First-principles data

DFT-HSE06 gives La6Cu2SiGeSe14 (P3) a computed band gap Eg of 2.4 eV.

HISS predicts that TaPt2S3Se3 (Cm) has a computed band gap Eg of 0.0 eV.

DFT-HSE06 gives orthorhombic SrZrSi2O7 (Cmcm, No. 63) a computed band gap Eg of 6.4 eV.

LDA (VWN) gives tetragonal TaTiSi2P2 (P4mm, No. 99) a computed band gap Eg of 0.0 eV.

DFT-HSE06 predicts that 2H-barium nickel trioxide (P6_3/mmc, No. 194) (under uniaxial strain of -2% in the [0001] direction) has a computed band gap Eg of 3.3 eV.

AM05 predicts that tetragonal YIrCoSi2 (I-4m2, No. 119) has a computed band gap Eg of 0.0 eV.

vdW-DF3-opt1 predicts that monoclinic Y2H2SeS3 (Pm, No. 6) has a computed band gap Eg of 1.8 eV.

DFT-PBEsol gives tetragonal Zr2Au (I4/mcm, No. 140) a computed band gap Eg of 0.0 eV.